amorphous InGaZnO4 (cooled at 270 K/ps), O atom (neighbours Zn at 1.87 Å (which has 4 O), Zn at 1.94 Å (4 O), In at 2.03 Å (5 O)), defect-free, quenched sample 3, 1 eV broadening, energy scale calibrated to ZnO's measured peak
functional: LAK with a full core hole on r²SCAN geometries
remark: such values missed their lab check; a learned potential made the glass
onset of the O K-edge absorption (where the cross-section reaches 0.25 Mb): 531.38 eV
centroid of the O K-edge absorption (over 528 to 548 eV): 538.38 eV
peak energy of the O K-edge absorption (1st of 3 peaks): 533.9 eV
peak energy of the O K-edge absorption (2nd of 3 peaks): 536.1 eV
peak energy of the O K-edge absorption (3rd of 3 peaks): 538.9 eV